First-principles data

## BaYAgSe3 in Cmcm, -2% biaxial strain in the (001) plane
HSE06 results
calculated min. direct gap: 2.420 eV

## As2STe2 in P2/m
r2SCAN+D4 results
formation energy from the elements: 0.0 eV atom⁻¹

## Mo2SSe3 in P3m1
LDA results
volume: 19 Å3/atom

## TiNbMoCo in Imm2
SOGGA11 results
density of states N(E) averaged over approximately EF ± 0.2 eV: 1.171 states/eV per atom
average vF: 2.757 10⁵ m/s

## Heusler NbCo2Al in Fm-3m
HSEsol results
calculated band-gap energy: 0.0 eV

## TaNbCo4 in P-3m1
HSE06 results
density of states N(E) averaged over approximately EF ± 0.4 eV: 0.431 states/eV per atom
spin polarization ratio near the Fermi energy: 9.12 %
maximum local spin moment: 2.203 Bohr magnetons

## KAgO2 in C2/m
vdW-DF2 results
CBM effective mass: 0.88 m0

## C4O2S4 in P21/c
r2SCAN+D3(BJ) results
CBM effective mass: 2.30 m0

## Hf6Ga2B in P4/mmm
MACE-MPA-0 (machine-learned potential) results
elastic stiffness coefficient c44: 72.71 GPa
ν (Hill average): 0.283
vL (polycrystal): 4.181 km/s
shear sound speed (polycrystalline): 2.299 km/s
Debye temperature (elastic): 285.8 K

## Nb2VCr in P4/mmm
HSE06 results
lowest zone-center optical phonon frequency (negative if imaginary): 110.5 cm⁻¹

## Ag3CuY4Te8 in P-4
r2SCAN results
remark: doubtful
harmonic mean of the directional hole effective masses: 3.463 m0

## C14H14N4O6 in P-1
rVV10 results
calculated band-gap energy: 1.8 eV

## TiGeO4 in I-4
PBEsol results
remark: doubtful: the pseudopotential, basis or grid may have caused an error
reflectance at 589 nm: 7.427 %
refractive index n (λ = 589 nm): 1.749

## CaMg3Ge8O20 in Pm
mBJ results
E_onset (α = 10 μm⁻¹): 6.319 eV
reflectance at 589 nm: 7.193 %
refractive index n (λ = 589 nm): 1.733
optical constant k at λ = 589 nm: 0.000
refractive index n (λ = 193 nm): 2.020
optical constant k at λ = 193 nm: 0.169

## Rb2NaCoH6 in P-3m1
AM05 results
volume: 17 Å3/atom

## VPtS2Te2 in P2/m
rev-vdW-DF2 results
volume: 22 Å3/atom

## TaRuCuPt in Pmmm
r2SCAN results
density of states N(E) averaged over approximately EF ± 0.2 eV: 0.188 states/eV per atom
average vF: 5.184 10⁵ m/s

## Pb3CdSe4 in I4/mmm
HSE12s results
calculated min. direct gap: 0.673 eV
median photon energy of the optical transitions: 3.007 eV

## HfSn2S4Se2 in Cm
PET-MAD-S 1.6+D3(BJ) (machine-learned potential) results
volume: 24 Å3/atom

## Ta4Fe5Ge in P4/mmm
TPSS results
net magnetization: 0.4 μ_B/atom

## Ba3ScMn2O9 in P-3m1
HSE06 results
remark: not the ground state
net magnetization: 0.5 μ_B/atom

## BaMoAsO6 in P-31m
r2SCAN results
mass density: 5.159 g/cm^3
mean nearest-neighbour (NN) spacing: 1.996 angstrom
a: 5.063 angstrom
c: 11.72 angstrom

## TiSiGe in P2/c, -3% biaxial strain in the (010) plane
PET-OMAD-S (machine-learned potential) results
volume: 14 Å3/atom

## Ag3AsSe3 in R3c, constrained to the Ag3AsS3 lattice
r2SCAN results
harmonic mean of the directional hole effective masses: 0.346 m0

## SiGe5N8 in Pm
G0W0+BSE results
n_BSE(589 nm): 2.118

## A-type Y2O3, uniaxial strain ε = -1% along [11-20]
GLLB-SC results
CBM effective mass: 0.88 m0

## Ti3SnO8 in P2, uniaxial strain ε = -0.75% along [100]
r2SCANh results
calculated min. direct gap: 3.850 eV

## VCu2 in Cmcm
MACE-MPA-0 (machine-learned potential) results
Debye temperature (elastic): 362.1 K

## LaPtAlO6 in P312, (10-10) in-plane biaxial strain of -3%
vdW-DF3-opt1 results
density of states N(E) averaged over approximately EF ± 0.2 eV: 0.854 states/eV per atom

## ZrFeZn5 in P4/mmm
PET-OMat-S (machine-learned potential) results
Voigt–Reuss–Hill shear modulus: 35.59 GPa
Hill-averaged Young's modulus: 94.13 GPa
elastic stiffness coefficient c11: 145.6 GPa
elastic stiffness coefficient c12: 35.94 GPa
elastic stiffness coefficient c13: 79.72 GPa
elastic stiffness coefficient c33: 115.6 GPa

## TaSbRh6 in P4/mmm, -3.6% uniaxial strain along [110]
r2SCAN results
calculated band-gap energy: 0.0 eV

## Mn5Fe2Pt7 in P4/mmm
PET-OMat-S (machine-learned potential) results
remark: not the ground state
volume: 15 Å3/atom